Simulation summary

| formula | space group | functional | remark | energy of mixing from MgCd2Te3 and MgCd2Se3 in the Cc structure [meV/atom] |
|---|---|---|---|---|
| triclinic Mg$_2$Cd$_4$Te$_3$Se$_3$ | No. 1 | vdW-DF-C09 | doubtful: it includes the strain energy of another functional's geometry | 7.598 |